Task: estimate the DFT-PBEsol result for copper substituting for magnesium in MgCa₂O₃ in P-3m1, #164 (1 in 4).
Answer: substitution energy 4.87 eV

Task: estimate the r²SCAN+SOC result for arsenic substituting for tin (10-fold site) in Sn₂PdAu₃In₃ in P3m1, #156 (1 in 8) (remark: doubtful: it includes the strain energy of another functional's geometry).
Answer: substitution energy 0.55 eV

Task: estimate the DFT-r2SCAN result for indium substituting for thallium in Pd₃Tl₂Se₄ in Fmmm, #69 (1 in 8).
Answer: substitution energy 0.43 eV

Q: What does SevenNet-0 (machine-learned potential) give for nitrogen substituting for oxygen (4-fold site) in güggenite (Cu₂MgO₃) (1 in 24)?
A: The substitution energy is 3.43 eV.

Q: What does DFT-PBEsol give for scandium substituting for titanium (site 1 of 3) in Ti₅Ge in C2/m, #12 (1 in 30)?
A: The substitution energy is 0.13 eV.

Task: estimate the DFT-HSE06 result for fluorine substituting for carbon in GaMo₂C MAX phase in P6₃/mmc, #194 (1 in 8) (remark: doubtful: it includes the strain energy of another functional's geometry).
Answer: substitution energy 0.66 eV

Q: What does DFT-HSE06 give for Mn substituting for V in V2W in Fd-3m (1 in 16)?
A: The substitution energy is 1.95 eV.

Task: estimate the DFT-r2SCAN result for palladium substituting for nickel (13-fold site) in Ni₈N in Fm-3m, #225 (1 in 32).
Answer: substitution energy 0.51 eV

Q: What does SevenNet-0+D3(BJ) (machine-learned potential) give for fluorine substituting for oxygen in In₂BaO₄ in I4₁/amd, #141 (1 in 16)?
A: The substitution energy is -1.31 eV.

Q: What does DFT-PBEsol give for Au substituting for Ag in Ca3Ag3As2Sb in P31m (1 in 18)?
A: The substitution energy is -0.15 eV.

Q: What does r²SCAN-L give for zinc substituting for palladium in Pd₂Pt₅Y in Pbam, #55 (1 in 8) (remark: doubtful: it includes the strain energy of another functional's geometry)?
A: The substitution energy is -0.79 eV.

Q: What does r²SCAN+D3(BJ) give for aluminum substituting for niobium in niobia (Nb₂O₅) in P-1, #2 (1 in 8) (remark: doubtful: it includes the strain energy of another functional's geometry)?
A: The substitution energy is 4.09 eV.

Q: What does DFT-PBEsol give for Mo substituting for Ti in perovskite YTiO3 in Pnma (1 in 8) (remark: doubtful: the cell isn't fully relaxed)?
A: The substitution energy is 3.74 eV.

Task: estimate the SOGGA result for Co substituting for Fe (next to 8 Al) in Fe4GaAl3 in Pmmm (1 in 16) (remark: doubtful: it includes the strain energy of another functional's geometry).
Answer: substitution energy -0.58 eV

Task: estimate the MACE-MPA-0 (machine-learned potential) result for Pb substituting for In in AgInSTe in I212121 (1 in 8).
Answer: substitution energy 0.82 eV

Q: What does DFT (LDA) give for palladium substituting for platinum in PtTa₄ in I4/m, #87 (1 in 5) (remark: doubtful: it includes the strain energy of another functional's geometry)?
A: The substitution energy is 0.85 eV.

Task: estimate the r²SCAN-L result for gold substituting for zirconium in m-zirconium oxide (1 in 8) (remark: doubtful: it includes the strain energy of another functional's geometry).
Answer: substitution energy 12.41 eV

Q: What does DFT-PBEsol give for palladium substituting for niobium in AlB2-type niobium diboride (1 in 8)?
A: The substitution energy is 3.46 eV.

Q: What does DFT-PBEsol give for antimony substituting for indium (6-fold site) in In₃Pt₂ in P-3m1, #164 (1 in 18)?
A: The substitution energy is 0.86 eV.

Task: estimate the MACE-MPA-0 (machine-learned potential) result for phosphorus substituting for nitrogen (site 1 of 7) in NbTi₅ZrN₇ in Cm, #8 (1 in 21).
Answer: substitution energy 2.15 eV

Task: estimate the DFT-r2SCAN result for iridium substituting for platinum in AgPtF₄ in Fmmm, #69 (1 in 4) (remark: doubtful: it includes the strain energy of another functional's geometry).
Answer: substitution energy -0.36 eV

Task: estimate the PET-OMat-S (machine-learned potential) result for In substituting for Mn in MgMnHfSe4 in Imma (1 in 4).
Answer: substitution energy 0.10 eV

Task: estimate the rVV10 result for sulfur substituting for tellurium in 1T-hafnium(IV) telluride in P-3m1, #164 (1 in 18).
Answer: substitution energy -1.29 eV

Q: What does r²SCAN+rVV10 give for vanadium substituting for titanium (next to 6 Al and 8 Ti) in Al₂Ti₃ in R-3m, #166 (1 in 21) (remark: doubtful: the run may have ended in a false, metastable or unconverged electronic or spin state)?
A: The substitution energy is 0.67 eV.